Calculated properties

[r2SCAN+SOC] ordered W₀.₅Mo₀.₅Se₂, atomically thin sheet: ionization potential = 5.28 eV
[LDA (VWN)] K₃Cl₂Br (space group P3̄m1), -1% biaxial strain parallel to (0001): conduction-band effective mass = 0.36 mₑ
[revPBE] Y5Si3C (space group P63/mcm) (remark: doubtful: it includes the strain energy of another functional's geometry): heat of formation = -0.67 eV atom⁻¹
[optB86b-vdW] MnPS₃, atomically thin sheet, in the MnPSe₃ lattice: total magnetic moment per atom = 1.00 Bohr magnetons per atom
[DFT-PBEsol] LuTbFe₄ (space group F4̄3m): V/N = 14.5 Å^3/atom
[DFT-PBE] ordered PbGe₀.₅Si₀.₅O₄ (space group Cmm2): V/N = 11.8 Å^3/atom
[DFT-PBEsol] MgZn₂Se₃ (space group P3m1): elastic stiffness c13 = 36.66 GPa, elastic stiffness c33 = 102.8 GPa, elastic stiffness c44 = 17.72 GPa, ν_VRH = 0.331, longitudinal acoustic velocity (polycrystalline average) = 4.368 km s⁻¹, transverse sound velocity vt of the polycrystalline aggregate = 2.196 km s⁻¹
[DFT-PBEsol] Mo3Ru3Co (space group R3m), +3% biaxial strain in the (0001) plane, other dimensions held: average nearest-neighbor distance = 2.683 Å, minimum first-shell distance around Mo = 2.662 Å, distance from molybdenum to the furthest atom in its first coordination sphere = 2.802 Å